Computed values

According to r2SCAN+rVV10, Ge2 S5 Sr1 [Fd-3m, no. 227] (remark: has imaginary modes) has a largest imaginary phonon frequency of -25 1/cm and an upper limit of the phonon spectrum of 479 1/cm.

According to DFT-r2SCAN, O8 Pb3 V2 [P2_1/c, no. 14] (remark: has imaginary modes) has a largest imaginary phonon frequency of -36 1/cm, an upper limit of the phonon spectrum of 916 1/cm and a maximum ωLO(Γ) of 916 1/cm.

At the DFT-r2SCAN level, In1 S2 Sc1 [R3m, no. 160] (remark: has imaginary modes) shows a largest imaginary phonon frequency of -38 1/cm, an upper limit of the phonon spectrum of 369 1/cm and a maximum ωLO(Γ) of 369 1/cm.

At the DFT-r2SCAN level, Cd2Nb2O7 [Fd-3m] (remark: has imaginary modes) shows a largest imaginary phonon frequency of -100 1/cm and an upper limit of the phonon spectrum of 904 1/cm.

At the DFT-r2SCAN level, cubic double perovskite Ba2YTaO6 (remark: has imaginary modes) shows a largest imaginary phonon frequency of -74 1/cm and an upper limit of the phonon spectrum of 826 1/cm.

According to DFT-r2SCAN, Sr2AgGaF8 [C2/m] (remark: has imaginary modes) has a largest imaginary phonon frequency of -75 1/cm, an upper limit of the phonon spectrum of 545 1/cm and a maximum ωLO(Γ) of 545 1/cm.

According to DFT-r2SCAN, Ag1 Cu2 F8 In1 [I-4, no. 82] (remark: has imaginary modes) has a largest imaginary phonon frequency of -56 1/cm and an upper limit of the phonon spectrum of 541 1/cm.

At the r2SCAN+rVV10 level, BaAsS2 [P21/c] (remark: has imaginary modes) shows a largest imaginary phonon frequency of -28 1/cm, an upper limit of the phonon spectrum of 383 1/cm and a maximum ωLO(Γ) of 383 1/cm.

According to r2SCAN+U, Mn1 O8 P2 Sr1 [C2/m, no. 12] (remark: has imaginary modes) has a largest imaginary phonon frequency of -50 1/cm and an upper limit of the phonon spectrum of 1194 1/cm.

At the r2SCAN+rVV10 level, Sr5As3F [I4/mcm] (remark: has imaginary modes) shows a largest imaginary phonon frequency of -24 1/cm, an upper limit of the phonon spectrum of 329 1/cm and a maximum ωLO(Γ) of 327 1/cm.

According to DFT-r2SCAN, hcp Fe (remark: has imaginary modes) has a largest imaginary phonon frequency of -121 1/cm and an upper limit of the phonon spectrum of 322 1/cm.

At the DFT-r2SCAN level, T′-La2PdO4 [I4/mmm, no. 139] (remark: has imaginary modes) shows a largest imaginary phonon frequency of -184 1/cm.

According to DFT-r2SCAN, Cu2 F6 Ge1 [P4_2/mnm, no. 136] (remark: has imaginary modes) has a largest imaginary phonon frequency of -41 1/cm.

At the DFT-r2SCAN level, La3Zn2Sb3O14 [R-3m] (remark: has imaginary modes) shows a largest imaginary phonon frequency of -75 1/cm and an upper limit of the phonon spectrum of 761 1/cm.

At the DFT-r2SCAN level, B3 Ba7 Br1 O13 Si1 [P6_3mc, no. 186] (remark: has imaginary modes) shows a largest imaginary phonon frequency of -84 1/cm, an upper limit of the phonon spectrum of 1317 1/cm and a maximum ωLO(Γ) of 1317 1/cm.

According to DFT-r2SCAN, ZrTiO4 [I41/a] (remark: has imaginary modes) has a largest imaginary phonon frequency of -44 1/cm, an upper limit of the phonon spectrum of 840 1/cm and a maximum ωLO(Γ) of 839 1/cm.

According to r2SCAN+U, As2 Fe1 O8 Sr1 [C2/m, no. 12] (remark: has imaginary modes) has a largest imaginary phonon frequency of -82 1/cm, an upper limit of the phonon spectrum of 909 1/cm and a maximum ωLO(Γ) of 909 1/cm.

According to r2SCAN+U, F8 Ni1 Y2 [C2/m, no. 12] (remark: has imaginary modes) has a largest imaginary phonon frequency of -57 1/cm, an upper limit of the phonon spectrum of 658 1/cm and a maximum ωLO(Γ) of 658 1/cm.

According to DFT-r2SCAN, BaSrInSbO6 [F-43m] (remark: has imaginary modes) has a largest imaginary phonon frequency of -126 1/cm and an upper limit of the phonon spectrum of 784 1/cm.

At the DFT-r2SCAN level, S4 Sc2 Sn1 [Cmcm, no. 63] (remark: has imaginary modes) shows a largest imaginary phonon frequency of -68 1/cm, an upper limit of the phonon spectrum of 366 1/cm and a maximum ωLO(Γ) of 366 1/cm.

According to r2SCAN+rVV10, Gd1 Te6 Tl9 [I4/m, no. 87] (remark: has imaginary modes) has a largest imaginary phonon frequency of -10 1/cm, an upper limit of the phonon spectrum of 124 1/cm and a maximum ωLO(Γ) of 123 1/cm.

At the DFT-r2SCAN level, PbYIO6 [P-31c] (remark: has imaginary modes) shows a largest imaginary phonon frequency of -37 1/cm, an upper limit of the phonon spectrum of 710 1/cm and a maximum ωLO(Γ) of 710 1/cm.

According to DFT-r2SCAN, Ag2 B2 O6 Zr1 [C2/m, no. 12] (remark: has imaginary modes) has a largest imaginary phonon frequency of -144 1/cm, an upper limit of the phonon spectrum of 1421 1/cm and a maximum ωLO(Γ) of 1416 1/cm.

At the r2SCAN+U level, Ag2 F6 Fe1 [C2/m, no. 12] (remark: has imaginary modes) shows a largest imaginary phonon frequency of -57 1/cm.

At the DFT-r2SCAN level, Al1 Ca1 O4 Y1 [I4mm, no. 107] (remark: has imaginary modes) shows a largest imaginary phonon frequency of -97 1/cm, an upper limit of the phonon spectrum of 873 1/cm and a maximum ωLO(Γ) of 867 1/cm.

According to DFT-r2SCAN, Ag3 Cl2 F1 [I4/mmm, no. 139] (remark: has imaginary modes) has a largest imaginary phonon frequency of -24 1/cm, an upper limit of the phonon spectrum of 316 1/cm and a maximum ωLO(Γ) of 316 1/cm.

At the DFT-r2SCAN level, La1 O3 Sc1 [P6_3/mmc, no. 194] (remark: has imaginary modes) shows a largest imaginary phonon frequency of -72 1/cm and an upper limit of the phonon spectrum of 696 1/cm.

According to DFT-r2SCAN, Ca2 Ir1 O6 Y1 [P2_1/c, no. 14] (remark: has imaginary modes) has a largest imaginary phonon frequency of -186 1/cm.

According to DFT-r2SCAN, D03 Fe3Ge (remark: has imaginary modes) has a largest imaginary phonon frequency of -28 1/cm and an upper limit of the phonon spectrum of 299 1/cm.

At the r2SCAN+rVV10 level, Bi1 In1 Te3 [P2_1/m, no. 11] (remark: has imaginary modes) shows a largest imaginary phonon frequency of -12 1/cm and an upper limit of the phonon spectrum of 209 1/cm.

According to DFT-r2SCAN, O8 Sr2 Ti3 [C2/m, no. 12] (remark: has imaginary modes) has a largest imaginary phonon frequency of -30 1/cm, an upper limit of the phonon spectrum of 743 1/cm and a maximum ωLO(Γ) of 743 1/cm.

According to r2SCAN+rVV10, F8 O2 Sr1 V2 [C2/m, no. 12] (remark: has imaginary modes) has a largest imaginary phonon frequency of -48 1/cm, an upper limit of the phonon spectrum of 1138 1/cm and a maximum ωLO(Γ) of 1138 1/cm.